Computed values

## Zn_6 cluster adsorbed on Ti(0001), lowest flat-lying form
PBEsol results
remark: the program warned about an electronic state; the slab's magnetism may be an artefact
minimum Zn-Zn interatomic distance in the cluster: 2.64 Å
shortest distance to a surface Ti atom: 2.50 Å
Hirshfeld net spin population N↑ − N↓ of the cluster: 0.0 Bohr magnetons
E$_{adh}$, frozen free-cluster reference (positive = bound): 10.65 eV

## W$_{2}$C (No. 162), Sn dopant on a W site
optB86b-vdW on r2SCAN geometries results
remark: not checked against measurements
solution energy of Sn relative to bulk Sn and bulk W: 3.41 eV

## the first transition state in the aqueous cleavage of the Si-O bond of Si(OH)F2-OSiH3 (a cluster model of SiO2) by HF, 4 further explicit waters, etchant at 1 mol/L, associative path; at this point: Si-F forms and H transfer
B3LYP-D4/C-PCM results
interatomic distance r(Si-O) for the bond to the departing group: 1.613 Å
magnitude of the imaginary wavenumber: 205 cm^-1
r(Si–F, forming): 2.321 Å
∠(forming bond, bond to LG): 80 °

## SiH2(NEt2)2 adsorbed on hydroxylated β-Ga2O3(010), with 5.8 terminal OH and 5.8 bridging OH per nm², coverage 0.49 per nm², intact
r2SCAN+rVV10 results
remark: at best metastable, as a reacted form is lower in r2SCAN+rVV10
deformation energy of the substrate: 0.11 eV
distortion energy of the adsorbate, E$_{dist}$,ads: 0.22 eV
interaction energy between the deformed adsorbate and the deformed surface: -1.49 eV
adsorption energy contribution from nonlocal vdW correlation: -0.71 eV

## O-substituted ZrN(100) (4.8 N per nm² replaced, starting from the bare surface), removal of one surface atom as ZrO2(g), 0.84 nm² cell
rev-vdW-DF2//r2SCAN+rVV10 results
remark: not checked against measurements; an upper bound; r2SCAN+rVV10's magnetism here may be an artefact
E$_{rem}$, lowest value among the sites found, any ligands sourced from the surface: 10.02 eV

## BeO (P63mc), wurtzite structure, in shear on (0001) along [1-100], other stresses relaxed
r2SCAN results
lowest phonon frequency at 28% shear strain (small-supercell wavevectors, translational modes excluded, negative if imaginary): 2.24 THz

## oxidative addition RhH(CO)$_{3}$(g) + GeH$_{4}$(g) → RhH$_{2}$(GeH$_{3}$)(CO)$_{3}$(g)
r2SCAN-D4//ωB97X-D3(BJ) results
remark: the same calculation in ωB97M-V missed its lab check on transition metals' reaction enthalpies
enthalpy change from reactants to products at 298 K: -68.8 kJ mol⁻¹

## zircon (ZrSiO$_{4}$), O-site vacancy complexed with an Al dopant on a Si site, charge +2, spin 1/2, about C1 symmetry, nucleus: Al with 4 O at 1.69 to 1.85 Å, part of the defect, 2.83 Å from the atom with the most spin
HSE06 results
e²qQ/h of ²⁷Al: -18.7 MHz
quadrupole asymmetry parameter: 0.53
site spin magnetisation (Voronoi-cell integration): -0.001 electrons

## gaseous P(OEt)3, name: triethoxyphosphine
binary-encounter-Bethe (BEB) theory on G0W0 levels//ωB97X-D3(BJ) results
remark: this method missed its lab check
maximum total EI cross section: 25.9 Å²

## rutile GeO$_{2}$ (No. 136), Mo dopant on a Ge site, charge +1, spin 1/2, about D2h symmetry, nucleus: O with 3 Ge at 1.88 to 1.92 Å, 3.45 Å from the atom with the most spin, mean of 4 alike
HSE06 results
a$_{iso}$(¹⁷O): -4.40 MHz
¹⁷O dipolar hyperfine coupling T (A∥ = a$_{iso}$ + 2T): -0.97 MHz
¹⁷O NQCC: 8.13 MHz
quadrupole asymmetry parameter: 0.09
site spin magnetisation (Voronoi-cell integration): 0.005 electrons
s-projected spin magnetization within the atom's PAW sphere: 0.001 electrons

## H interstitial near the Ge(001) interface with Al$_{2}$O$_{3}$, 0.0 Å into the amorphous Al2O3 from interface 2, the lower (001) face of Ge against Al2O3, bonded to 1 O at charge +1, bonded to 1 Ge at charge -1
HISS results
remark: one site in one model; one charge is only metastable; its depth differs with its charge; the same calculation in HSE06 missed its lab check
+1/-1 trap level above the germanium valence band edge: 1.03 eV

## the reaction N2H4* → 2 NH2* on Ru(10-15) precovered with 2.4 Me-amd per nm², 1.69 nm² cell, Me-amd: N,N'-dimethylacetamidinate
rev-vdW-DF2 results
remark: not checked against measurements
reaction energy for separately adsorbed reactants and products: -2.03 eV

## Si(111) surface covered with adsorbed bromine, reaction H(g) + Br* → HBr(g) (abstraction by a radical) at a surface Si atom, 1.15 nm² cell
r2SCAN+rVV10 results
remark: not checked against measurements; its electronic state is in doubt
adsorption energy before reaction (negative if bound): -0.44 eV

## Al$_{7}$BN$_{8}$ (No. 8), Cd dopant on a B site, an ordered alloy, in the growth that favours it most, with chemical potentials relative to the elements of 0 eV for Cd and -1.72 eV for B
r2SCAN with HSE06 band edges results
remark: the host itself is unstable; the chemical potentials are unsure; not converged with the cell's size; not checked against measurements
defect formation energy of the 0 charge state for E$_{F}$ at the valence band edge: 1.19 eV
defect formation energy of the -1 charge state for E$_{F}$ at the valence band edge: 2.21 eV
defect formation energy of the -2 charge state for E$_{F}$ at the valence band edge: 7.47 eV
defect formation energy of the -3 charge state for E$_{F}$ at the valence band edge: 12.63 eV
formation energy ΔE$_{f}$ with the Fermi level at the center of the bandgap: -0.33 eV

## PtSSe (S-Pt-Se from the bottom) on SnS$_{2}$ bilayer with the top layer displaced halfway from the AbC AcB toward the AbC BaC stacking, sites lettered from the bottom, anions in capitals, strained to a common lattice
rev-vdW-DF2 results
remark: not checked against measurements; sensitive to the choice of valence shells
total energy relative to the AbC AcB stacking: 16.76 meV per unit cell
d$_{int}$ (distance between the layers' facing atomic planes): 2.986 Å

## α-cristobalite SiO2(101) with 4.9 single silanols per nm², C atom (in C8H17N2Ni; bonded to H, N and 2 C; C-N 1.47 Å, C-C 1.52 to 1.53 Å) of the adsorbed product of the step O-H* + Ni(iPr-amd)2 → O-Ni(iPr-amd)* + HiPr-amd (iPr-amd = N,N'-diisopropylacetamidinato), coverage 0.61 per nm²
r2SCAN on r2SCAN+rVV10 geometries results
remark: the product may have lower forms
ground-state q$_{Bader}$(C): 0.41 e
Bader charge of C with the core hole (hole charge included): -0.72 e
screening electrons gained by the adsorbate with the core hole (Bader count, which overstates charge transfer): 0.11

## aqueous [VO(H3SiO4)(H2O)4]⁺, distorted octahedral, doublet, ligand bound by 1 O, protonated at O ×3; ligand, in any protonation state: silicate
B3LYP-D4/C-PCM with no outer waters results
highest harmonic vibrational frequency: 3811 cm^-1

## pristine Ir(111), O atom (in CO; bonded to C) of the adsorbed product of the step CCTBA → CO* + C11H10Co2O5* (CCTBA dissociates at its Co-C bond), coverage 0.98 per nm²
RPBE ΔSCF on r2SCAN+rVV10 geometries results
remark: its lab check passed, but had no case like this; the product may have lower forms
O 1s core-level binding energy (CLBE, Fermi-level reference, aligned to one measured peak): 530.06 eV

## hydroxylated monoclinic HfO2(-111), with 2.3 terminal OH and 2.3 bridging OH per nm², surface O atom (bonded to 3 Hf, and to Al of the adsorbate; 1.4 Å below the adsorbate-free surface's top heavy atom) beside intact adsorbed AlHMe2, coverage 0.76 per nm²
r2SCAN+rVV10 results
remark: a bond of the surface opens
shortest O–Hf bond length: 2.16 Å
longest O–Hf bond: 2.26 Å
surface–adsorbate O–Al bond length: 1.96 Å

## HF-mediated Ge–O bond cleavage in Ge(GeH$_{3}$)$_{3}$–OGeH$_{3}$ in water, a cluster model of germanium's native oxide, 3 further explicit waters, etchant at 1 mol/L, associative path
LC-ωPBE-D3(BJ)/SMD//B3LYP-D4 results
remark: this method missed its lab check; the change with temperature is unreliable; rough, as its top isn't a saddle
log10(k$_{Eyring}$/s⁻¹) per bond at 80 °C with 1 mol/L etchant: 2.1

## In_Si + H near the HfO$_{2}$/Si(001) interface, 3.0 Å into the Si from interface 1, the upper (001) face of Si against HfO2
HISS results
remark: one site in one model; its depth differs with its charge; not checked against measurements
energy of passivation with H$_{2}$ molecules as the source or sink of atoms (E$_{F}$ midway between the Si VBM and CBM, negative if exothermic): -0.54 eV

## GaAs (F-43m) with Sc replacing 1.56% of the Ga atoms (3.4×10²⁰ cm⁻³), periodic array of neutral dopants, at the undoped r2SCAN lattice, no spin-orbit coupling
TASK on r2SCAN geometries results
remark: not checked against measurements
ΔE$_{VBM}$ (doped minus undoped, host cores aligned): -0.035 eV
VBM spectral weight: 98 %
scandium character of the valence band edge: 1.5 %
change in CBM energy due to doping, with the host atom cores as reference: 0.022 eV
spectral weight retained by the conduction band edge: 95 %
percentage contribution of scandium to the conduction band minimum (CBM): 0.0 %

## Ir atom dissolved interstitially in amorphous Hf$_{2}$Si$_{2}$O$_{5}$N$_{2}$, charge +3, Fermi level at mid-gap, mean over cells' lowest sites
r2SCAN+rVV10 on r2SCAN geometries results
remark: not checked against measurements; a learned potential made the glass
E$_{sol}$ vs. bulk Ir: 4.80 eV
solution energy referenced to the isolated Ir atom: -2.78 eV

## gaseous Si(NH2)(NMe2)2, name: amidobis(dimethylamido)silicon
binary-encounter-Bethe (BEB) theory on G0W0 levels//ωB97X-D3(BJ) results
remark: not checked against measurements
total ionization cross section at an incident electron energy of 8 eV: 0.258 Å²
total ionization cross section at an incident electron energy of 10 eV: 1.00 Å²
total ionization cross section at an incident electron energy of 12 eV: 2.12 Å²
total ionization cross section at an incident electron energy of 15 eV: 4.40 Å²
total ionization cross section at an incident electron energy of 20 eV: 9.57 Å²
total ionization cross section at an incident electron energy of 30 eV: 17.0 Å²